How well do first-principles methods describe 27H-SiC (P3m1)?

### Lattice constant c
| source | value | notes |
|---|---|---|
| measured | 67.996 Å | 27H |
| DFT-HSE06 | 67.86 Å | calculated |

### Lattice constant a
| source | value | notes |
|---|---|---|
| measured | 3.079 Å | 27H |
| DFT-HSE06 | 3.073 Å | calculated |